DFT results

When a Pb dopant on a Ga site in orthorhombic intermetallic ScIrGa (space group Pnma, orthorhombic) (1 in 8) is calculated with PBEsol, the substitutional energy is 1.59 eV. We ran rev-vdW-DF2 on tetragonal GeSiC(110) (space group I4₁md, tetragonal) (4.7 Å film) (remark: doubtful: it includes the strain energy of another functional's geometry) and found that its specific surface energy is 1.24 J/m^2. We ran r2SCAN on Ti2NbZn (space group I4/mmm) and found that its volume per atom is 16.4 Å³/atom. When a Cd dopant on a Mg site in cubic intermetallic MgScCu₂ (space group Fm-3m, cubic) (1 in 8) is calculated with PET-OMAD-S (machine-learned potential), the substitutional energy is -0.05 eV.